DFT results

Calculations on the neutral O vacancy (V_O) in Na2BeSiO4 [Pca21] (O-rich growth conditions) with r²SCAN yield a formation enthalpy of 6.4 eV.

With r²SCAN, we obtain for the neutral Cd vacancy (V_Cd) in rock-salt CdO (Cd-rich growth conditions) a formation enthalpy of 4.5 eV.